First-principles data

Formula; Case; Method; Remark; Bond length d(Ti-O) [Å]; Bond length d(Ti-Cl) [Å]; Shortest adsorbate–surface Ti–O distance [Å]; d_max(Ti–O_surf) [Å]; Height h above the top non-H atom of the adsorbate-free slab [Å]
TiO2(001) (anatase, hydroxylated, terminal OH at 4.7 nm⁻²); "Ti atom (in ClHOTi; bonded to O and Cl, and to 2 O of the surface) of the adsorbed product of the step (O)2TiCl2* + H2O → (O)2TiCl(OH)* + HCl (earlier: TiCl4 binds at O-H and loses Cl as HCl, then the grafted group loses Cl as HCl to another O-H), areal coverage of 0.78 per square nanometer"; r2SCAN+rVV10; "the real surface's full reconstruction is left out; the product may have lower forms"; 1.81; 2.23; 1.77; 1.78; 1.1